Simulation summary

- VCl3 + I⁺ + 2e⁻ channel in the electron ionization of gas-phase VCl3I: B2GP-PLYP-D3(BJ)//ωB97X-D3(BJ) (remark: not checked against measurements; includes a large, rough spin-orbit shift) thermochemical threshold Eth(0 K) 12.44 eV
- dissociative attachment of a free electron to ReF5 (gas phase, products ReF4⁻ and F): CCSD(T)//ωB97X-D3(BJ) (remark: not checked against measurements; a ground state's spin is unsure) thermochemical threshold Eth(0 K) 0.84 eV
- gas-phase ion-pair formation e⁻ + 1-C6H12 → CH2CHCH2CH2CH2⁺ (rearranged) + CH3⁻ + e⁻, parent molecule: 1-hexene: B2GP-PLYP-D3(BJ)//ωB97X-D3(BJ) (remark: not checked against measurements) thermochemical threshold Eth(0 K) 10.47 eV
- gas-phase DEA channel TeO2(OH) + e⁻ → TeO2⁻ + OH: r2SCAN-D4//ωB97X-D3(BJ) (remark: not checked against measurements) thermochemical threshold Eth(0 K) -0.65 eV
- the gas-phase ion-pair formation e⁻ + WCl5(SMe) → WCl4(SMe)⁺ + Cl⁻ + e⁻: r2SCAN-D4//ωB97X-D3(BJ) (remark: not checked against measurements) thermochemical threshold Eth(0 K) 6.55 eV
- the gas-phase ion-pair formation e⁻ + SiHMe2Cl → SiHMe2⁺ + Cl⁻ + e⁻: PBE0-D3(BJ)//ωB97X-D3(BJ) (remark: not checked against measurements) thermochemical threshold Eth(0 K) 8.09 eV
- e + Ta(NH2) → Ta+ + NH2- + e (ion-pair production, gas phase): r2SCAN-D4//ωB97X-D3(BJ) (remark: not checked against measurements; an atom's spin-orbit lowering may be too small) thermochemical threshold Eth(0 K) 10.84 eV
- gas-phase dissociative electron attachment e⁻ + C6F12O → i-C3F7⁻ + CF3CF2CO, parent molecule: perfluoro(2-methyl-3-pentanone): PBE0-D3(BJ)//ωB97X-D3(BJ) (remark: not checked against measurements) thermochemical threshold Eth(0 K) 0.68 eV
- dissociative attachment process e + AlHCl → H⁻ + AlCl in the gas phase: CCSD(T)//ωB97X-D3(BJ) (remark: not checked against measurements) thermochemical threshold Eth(0 K) 0.76 eV
- gas-phase dissociative ionization e⁻ + SnHEt2 → SnEt2⁺ + H + 2 e⁻: B2GP-PLYP-D3(BJ)//ωB97X-D3(BJ) (remark: not checked against measurements) thermochemical threshold Eth(0 K) 9.23 eV
- gas-phase dissociative electron attachment e⁻ + VO(OMe)2 → VO(OMe) + OCH3⁻: B2GP-PLYP-D3(BJ)//ωB97X-D3(BJ) (remark: not checked against measurements) thermochemical threshold Eth(0 K) 3.03 eV
- gas-phase dissociative electron attachment e⁻ + SiCl2(NHMe2) → SiCl2⁻ + HNMe2: CCSD(T)//ωB97X-D3(BJ) (remark: not checked against measurements) thermochemical threshold Eth(0 K) 0.06 eV
- gas-phase dissociative electron attachment e⁻ + AlMe2(NMe2) → AlMe2 + NMe2⁻: r2SCAN-D4//ωB97X-D3(BJ) (remark: not checked against measurements) thermochemical threshold Eth(0 K) 3.38 eV
- the gas-phase dissociative ionization e⁻ + Ru(allyl)I(CO) → Ru(allyl)I + CO⁺ + 2 e⁻: r2SCAN-D4//ωB97X-D3(BJ) (remark: not checked against measurements) thermochemical threshold Eth(0 K) 16.23 eV
- gas-phase dissociative ionization e⁻ + FeCpH → FeCp⁺ + H + 2 e⁻: ωB97M-V//ωB97X-D3(BJ) (remark: not checked against measurements) thermochemical threshold Eth(0 K) 9.77 eV
- gas-phase dissociative electron attachment e⁻ + AlH2Et → AlHEt⁻ + H: ωB97M-V//ωB97X-D3(BJ) (remark: not checked against measurements) thermochemical threshold Eth(0 K) 2.62 eV
- the gas-phase dissociative electron attachment e⁻ + NEt → H2CN⁻ + CH3, parent molecule: ethylnitrene: CCSD(T)//ωB97X-D3(BJ) (remark: not checked against measurements) thermochemical threshold Eth(0 K) 0.41 eV
- gas-phase dissociative electron attachment e⁻ + GeH2(NMe3) → GeH(NMe3) + H⁻: PBE0-D3(BJ)//ωB97X-D3(BJ) (remark: not checked against measurements) thermochemical threshold Eth(0 K) 2.31 eV
- gas-phase dissociative electron attachment e⁻ + PH2(NEt2) → PH(NEt2) + H⁻: PBE0-D3(BJ)//ωB97X-D3(BJ) (remark: not checked against measurements) thermochemical threshold Eth(0 K) 2.37 eV
- the gas-phase ion-pair formation e⁻ + CuCl(NH3) → CuCl⁻ + NH3⁺ + e⁻: ωB97M-V//ωB97X-D3(BJ) (remark: not checked against measurements) thermochemical threshold Eth(0 K) 10.57 eV
- WCl2 + F⁺ + 2e⁻ channel in the electron ionization of gas-phase WFCl2: CCSD(T)//ωB97X-D3(BJ) (remark: not checked against measurements; a ground state's spin is unsure) thermochemical threshold Eth(0 K) 23.01 eV
- dissociative attachment of a free electron to HfHCl (gas phase, products HfCl⁻ and H): CCSD(T)//ωB97X-D3(BJ) (remark: not checked against measurements) thermochemical threshold Eth(0 K) 2.43 eV
- gas-phase dissociative ionization e⁻ + Si(NMe2)(OMe)2 → Si(OMe)2⁺ + NMe2 + 2 e⁻: CCSD(T)//ωB97X-D3(BJ) (remark: not checked against measurements) thermochemical threshold Eth(0 K) 10.56 eV
- the gas-phase dissociative electron attachment e⁻ + Co(O)H → CoO⁻ + H: CCSD(T)//ωB97X-D3(BJ) (remark: not checked against measurements; some of this molecule's thresholds have a large triples correction; a ground state's spin is unsure) thermochemical threshold Eth(0 K) 0.93 eV